According to revPBE, GeCSi2O8 [C2, No. 5] has an effective mass of electrons of 0.70 m0.
At the PBE level, WRh [P4/mmm, No. 123] shows a ΔHf of -0.16 eV atom⁻¹.